DFT-PBEsol gives arsenic incorporated on the selenium sublattice (As_Se) (next to 2 Ti and 1 Zr) in a sheet of HfZrTi2Se8 (1/32 substitution) a work function φ of 5.49 eV.